Calculated properties

- I4/mmm In(110) on P4/nmm Ta2Se(001): r²SCAN+rVV10 work of separation W_sep 0.586 J/m2, shortest film–substrate distance 3.50 Å, V_CPD 0.324 eV
- Ta2B (001) (I4/mcm) on MnPd (001) (P4/mmm): r²SCAN+rVV10 work of separation W_sep 3.89 J/m2, shortest film–substrate distance 2.68 Å, V_CPD 0.713 eV
- P63/mmc LaSeF(10-14) on Pm-3m BaSnO3(100), fit 2: r²SCAN+rVV10 work of separation W_sep 1.55 J/m2, shortest film–substrate distance 2.10 Å, potential step due to the interface dipole 0.846 eV
- Pm-3m NbIr3(110) on C2/m Al2O3(100): r²SCAN+rVV10 (remark: this method failed a lab check: work of separation) work of separation W_sep 1.45 J/m2
- Ti3Al (0001) (P63/mmc) on Cu2HgGeS4 (103) (I-42m): r²SCAN+rVV10 (remark: this method failed a lab check: work of separation) work of separation W_sep 3.21 J/m2
- LaTe (100) (Fm-3m) on Nb3Ge (100) (Pm-3n): r²SCAN+rVV10 work of separation W_sep 1.71 J/m2, shortest film–substrate distance 2.85 Å, V_CPD -1.21 eV
- KBiS2 (11-20) (R-3m) on GeTe (11-20) (R3m): r²SCAN+rVV10 work of separation W_sep 0.835 J/m2, shortest film–substrate distance 2.48 Å, potential step due to the interface dipole -1.37 eV
- Ru (0001) (P63/mmc) on TbHg (111) (Pm-3m): r²SCAN+rVV10 work of separation W_sep 3.15 J/m2, shortest film–substrate distance 2.78 Å, V_CPD 1.36 eV
- Si (100) (Fd-3m) on OsAs2 (101) (Pnnm): r²SCAN+rVV10 work of separation W_sep 2.32 J/m2, shortest film–substrate distance 2.30 Å, potential step due to the interface dipole -0.0501 eV
- Cmc21 Si2N2O(110) on Fm-3m BaS(100): r²SCAN+rVV10 work of separation W_sep 1.28 J/m2, shortest film–substrate distance 2.12 Å, potential step due to the interface dipole 1.34 eV
- Zn2V2O7 (110) (C2/m) on ZrO2 (110) (P21/c): r²SCAN+rVV10 work of separation W_sep 1.53 J/m2, shortest film–substrate distance 1.90 Å, potential step due to the interface dipole 1.67 eV
- YSe (100) (Fm-3m) on TiPtSn (100) (F-43m): r²SCAN+rVV10 (remark: this method failed a lab check: work of separation) work of separation W_sep 1.54 J/m2